- PtNiO2, (11-20) film, about 7 Å thick (on the ordered crystal's own axes): HSE06 (remark: not the ground state) density of states within about 0.2 eV of the Fermi level 0.199 states/eV per atom, largest spin moment on one atom 1.526 μB
- Al2GaPAs2(001) surface in #71, 11.3 Å film: r²SCAN+D3(BJ) density of states within about 0.2 eV of the Fermi level 0.239 states/eV per atom
- ZnBa(110) surface in #221, 22.6 Å film: PBEsol density of states within about 0.2 eV of the Fermi level 0.846 states/eV per atom
- MnNb2Si2 in #127: r²SCAN+rVV10 (remark: not the ground state) density of states within about 0.2 eV of the Fermi level 0.386 states/eV per atom, spin polarisation near the Fermi level 42.29 %, largest spin moment on one atom 3.457 μB
- Co2RuTa(100) surface in #139, 9.2 Å film: r²SCAN density of states within about 0.2 eV of the Fermi level 1.177 states/eV per atom
- AlZn2CaSi(100) surface in #119, 4.0 Å film: r²SCAN+rVV10 (remark: doubtful) density of states within about 0.2 eV of the Fermi level 0.650 states/eV per atom
- Sn3Au2(10-11) surface in #167, 11.7 Å film: PBEsol density of states within about 0.2 eV of the Fermi level 0.465 states/eV per atom
- ordered Ba0.5Sr0.5Au2(100) surface in #71, 9.5 Å film: HSE06 (remark: doubtful) density of states within about 0.2 eV of the Fermi level 0.274 states/eV per atom
- AlMo(100) surface in #129, 8.0 Å film: WC density of states within about 0.2 eV of the Fermi level 0.898 states/eV per atom
- 1T-tantalum(IV) telluride in #164, free-standing 2D crystal, 1 layer: r²SCAN+D3(BJ) density of states within about 0.2 eV of the Fermi level 0.683 states/eV per atom
- AlTa4Si(100) surface in #97, 12.4 Å film: r²SCAN density of states within about 0.2 eV of the Fermi level 0.679 states/eV per atom
- CoNiZn2 in Fm-3m, (110) surface, 8.0 Å film: BEEF-vdW density of states within about 0.2 eV of the Fermi level 0.852 states/eV per atom, spin polarisation near the Fermi level -28.23 %, largest spin moment on one atom 1.243 μB